Relaxed structures from a DFT study of these cases:
- bulk polar (Pca21) HfO2; stress-free
- bulk CsCl-type RhAl; stress-free
- a shorted capacitor of polar (Pca21) HfO2 (001) between RhAl(110) electrodes; 8 cation planes thick, CsCl-type RhAl strained to fit the film, abrupt single-domain model

They can include metastable forms, forms that only their symmetry keeps from distorting, and reference structures, such as a clean host or a free molecule. Many lattices were held, and may come from another functional. Learned potentials proposed many of the starting structures, and made any amorphous part.

A periodic stack of film and electrode (30 Al, 48 Hf, 96 O and 30 Rh atoms), relaxed in r2SCAN+rVV10 with its third lattice vector free:
204
Lattice="5.2214 0 0 0 15.0354 0 3.2793 3.4394 31.0256" pbc="T T T"
Hf 2.726 7.681 0.036
Hf 0.139 9.786 0.084
Hf 2.846 12.483 0.112
O 3.694 0.886 0.607
O 1.041 1.562 0.576
O 3.58 5.902 0.592
O 1.004 6.645 0.709
O 1.059 11.557 0.681
O 3.704 10.848 0.815
O 4.287 3.509 0.996
O 1.712 13.988 1.045
O 1.674 3.952 1.132
O 4.357 13.528 1.188
O 4.263 8.482 1.339
O 1.679 8.96 1.34
Hf 0.47 2.566 2.392
Hf 3.06 4.9 2.418
Hf 3.114 14.928 2.432
Hf 0.49 12.538 2.476
Hf 0.5 7.568 2.586
Hf 3.124 9.872 2.612
O 4.841 0.86 3.105
O 2.216 1.585 3.074
O 4.851 5.822 3.091
O 2.272 11.631 3.143
O 2.259 6.588 3.184
O 4.888 10.859 3.234
O 4.131 3.503 3.617
O 1.523 3.915 3.663
O 4.153 13.546 3.697
O 1.546 13.961 3.656
O 4.192 8.499 3.824
O 1.576 8.945 3.821
Hf 2.744 2.548 4.94
Hf 5.358 4.868 4.958
Hf 2.764 12.593 4.993
Hf 5.362 14.906 4.961
Hf 2.752 7.557 5.069
Hf 5.372 9.893 5.085
O 3.599 0.831 5.605
O 0.993 1.588 5.601
O 3.603 5.824 5.631
O 0.964 6.599 5.636
O 3.588 10.857 5.666
O 1.006 11.626 5.663
O 4.297 3.487 6.182
O 1.688 3.927 6.193
O 4.307 13.531 6.227
O 1.691 13.967 6.217
O 4.286 8.512 6.301
O 1.68 8.935 6.304
Hf 5.709 2.546 7.474
Hf 3.096 4.862 7.489
Hf 5.705 7.557 7.547
Hf 5.719 12.592 7.515
Hf 3.109 14.905 7.497
Hf 3.098 9.896 7.554
O 2.258 1.596 8.108
O 4.864 5.821 8.131
O 2.268 6.606 8.128
O 4.873 15.853 8.122
O 4.881 10.852 8.152
O 2.255 11.626 8.169
O 4.165 3.486 8.719
O 1.552 3.926 8.72
O 4.173 8.515 8.787
O 1.561 8.939 8.791
O 4.173 13.521 8.756
O 1.565 13.966 8.757
Hf 2.747 2.536 9.995
Hf 5.358 4.864 10.001
Hf 2.75 7.565 10.035
Hf 5.368 9.898 10.042
Hf 2.753 12.592 10.037
Hf 5.356 14.895 10.031
O 6.186 1.606 10.6
O 3.573 5.81 10.602
O 6.187 6.617 10.628
O 3.589 10.844 10.649
O 3.571 15.826 10.609
O 6.208 11.631 10.667
O 4.286 3.48 11.24
O 1.665 3.921 11.233
O 4.288 8.514 11.283
O 1.682 8.95 11.296
O 4.287 13.503 11.294
O 1.679 13.965 11.291
Hf 5.707 2.515 12.515
Hf 3.078 4.86 12.473
Hf 5.714 7.587 12.529
Hf 3.112 9.917 12.542
Hf 3.121 14.899 12.548
Hf 5.74 12.59 12.553
O 2.313 1.642 13.033
O 4.869 5.816 13.046
O 4.937 15.754 13.024
O 2.28 6.636 13.1
O 4.921 10.823 13.124
O 2.308 11.675 13.138
O 4.149 3.487 13.743
O 1.568 3.947 13.74
O 4.187 8.517 13.791
O 1.577 8.983 13.812
O 1.606 13.98 13.839
O 4.231 13.484 13.853
Hf 5.313 4.902 14.904
Hf 2.695 2.532 14.999
Hf 2.727 7.576 14.993
Hf 5.359 9.932 15.04
Hf 5.36 14.88 15.047
Hf 2.765 12.611 15.08
O 6.033 1.725 15.262
O 3.509 15.729 15.352
O 6.091 6.71 15.451
O 3.546 10.809 15.513
O 3.535 5.811 15.556
O 6.172 11.719 15.558
O 4.25 3.53 16.233
O 6.74 4.084 16.253
O 4.206 8.479 16.294
O 6.849 8.962 16.396
O 6.871 14.012 16.426
O 4.203 13.515 16.497
O 2.427 1.998 17.244
Hf 5.686 2.568 17.316
Hf 3.061 4.783 17.438
Hf 5.667 7.494 17.39
Hf 3.082 15.157 17.431
Hf 3.181 9.866 17.502
Hf 5.755 12.554 17.551
O 5.073 15.741 17.679
O 1.958 6.363 17.836
O 4.949 10.759 17.804
O 2.267 11.553 17.99
O 4.502 6.023 18.097
Al 5.503 15.897 19.692
Rh 4.915 3.417 19.853
Al 4.204 6.181 19.893
Al 2.237 11.269 19.881
Al 2.31 3.494 20.003
Rh 6.856 6.162 19.962
Rh 3.197 8.737 19.991
Rh 4.832 11.184 20.024
Al 5.815 8.719 20.063
Al 3.945 13.607 20.094
Rh 6.549 13.645 20.078
Rh 2.964 15.976 20.105
Al 5.812 4.829 21.9
Rh 3.22 4.864 21.99
Rh 4.948 7.346 22.028
Al 2.342 7.371 22.008
Al 4.024 17.36 21.983
Al 4.055 9.88 22.057
Rh 6.67 9.885 22.101
Rh 3.151 12.337 22.143
Al 5.754 12.357 22.083
Al 7.459 14.844 22.138
Rh 4.865 14.877 22.136
Rh 6.607 17.378 22.05
Rh 4.902 3.639 24.049
Al 7.517 3.618 24.041
Al 4.049 6.098 24.084
Rh 6.652 6.092 24.052
Rh 3.191 8.579 24.108
Al 5.8 8.576 24.126
Rh 3.13 16.174 24.113
Al 5.767 16.172 24.115
Rh 4.943 11.062 24.17
Al 7.547 11.103 24.224
Al 4.015 13.587 24.193
Rh 6.625 13.612 24.188
Rh 3.151 4.864 26.086
Rh 4.836 15.043 26.078
Rh 6.635 17.476 26.142
Al 5.741 4.857 26.2
Rh 4.895 7.305 26.19
Al 7.497 7.266 26.171
Rh 6.682 9.722 26.217
Al 4.049 9.768 26.227
Al 4.048 17.486 26.151
Al 5.846 12.143 26.274
Rh 3.25 12.276 26.277
Al 7.508 14.881 26.261
O 5.866 13.583 27.317
Rh 3.293 16.297 28.115
Al 5.814 16.475 28.246
Al 7.4 3.63 28.283
Rh 4.728 3.707 28.322
Rh 6.71 5.993 28.271
Rh 3.034 8.483 28.253
Rh 4.995 10.71 28.273
Al 7.659 10.944 28.341
Al 4.01 6.057 28.359
Al 5.765 8.396 28.473
Al 4.698 13.749 28.624
Rh 7.63 13.814 28.562
O 5.818 15.034 29.354
O 4.548 7.382 29.646
O 7.145 17.259 29.686
O 7.499 11.913 29.847
O 4.919 12.402 29.825
Hf 6.012 5.938 30.909
Hf 3.445 18.352 30.925
Hf 3.408 8.465 31.022
